First-principles data

| Compound | Symmetry | System | Theory | net magnetic moment of the vacancy supercell relative to the pristine supercell [μ_B] |
|---|---|---|---|---|
| FeCoPt2 | P4/mmm, #123 | point defect V_Fe^0 | r²SCAN | -3.32 |
| CsNbTeO6 | Imma | neutral O vacancy | HSE06 | 0.00 |
| Zn6Sc5N9 | R-3m, #166 | point defect V_N^0 | r²SCAN | 1 |
| α-Co2P2O7 | - | point defect V_O^0 | r2SCAN+U | 0.00 |
| CsIn2Al2Sb3Te2 | P-4m2, #115 | point defect V_Te^0 | r2SCAN+rVV10 | 0.00 |
| LaAlGe3O9 | R-3, #148 | point defect V_O^0 | r²SCAN | 0.00 |
| KBa3Sr4Ir4Ta4O24 | P-42m, #111 | point defect V_O^0 | r²SCAN | 1.12 |
| KSr5Mn6O18 | P63/mcm, #193 | point defect V_O^0 | r2SCAN+U | 0.00 |
| Cu2GeSe2S | Imm2, #44 | point defect V_Cu^0 | r²SCAN | 0.00 |
| HfTaC2 | P63/mmc, #194 | point defect V_C^0 | r²SCAN | 0.00 |
| Ca15PoS14 | Immm, #71 | point defect V_S^0 | r2SCANh | 0.00 |
| RbKTa2Te2O12 | Imm2, #44 | point defect V_O^0 | HSE06 | 0.00 |
| Cs2Cd2O3 | P21/m | neutral Cd vacancy | r²SCAN | 1.99 |
| KBa3SbTe2 | Cc | neutral Te vacancy | r2SCAN+rVV10 | 0.00 |
| NaSr2NiCl3 | P4/mmm | neutral Cl vacancy | r2SCAN+rVV10 | 1 |
| Cu2W4O11Te2 | Ccce, #68 | point defect V_O^0 | r²SCAN | 0.00 |